WOF₃(ads) → WF₃(ads) + O(ads) on the W(110) surface was studied in rev-vdW-DF2 (remark: this method puts whole depositions too far uphill), where its energy of reaction with all species adsorbed separately equals -0.46 eV.
Within rev-vdW-DF2, the reaction NHNH* → 2 NH* on Mo/N-terminated β-Mo2N(001) is found to have a dTS(N–N) of the breaking bond of 2.10 angstrom, a magnitude of the imaginary frequency at the transition state in the rigid-slab approximation of 421 1/cm, a q_ads(TS), net Bader charge of -1.31 e and a ZPE(TS) − ZPE(reactant state) of -0.14 eV.